First-principles data

With PBEsol, we obtain for zinc-blende ZnS in F-43m (+3% uniaxial strain along [110]) (remark: doubtful: two programs disagree under PBEsol) a κ_l,avg (300 K, no isotope scattering) of 40.00 W/m·K. Calculations on Zn4SO3 in P-43m, no. 215 with r²SCAN yield a κ_l,avg (300 K, no isotope scattering) of 21.67 W/m·K.